crystal  method  ideal work of separation (W_sep) [J/m²]  d_min (film–substrate) [Å]  interface dipole potential step ΔV [eV]
silver thioarsenate (010)/tin diselenide (0001) junction  r2SCAN+rVV10  0.29  2.91  0.40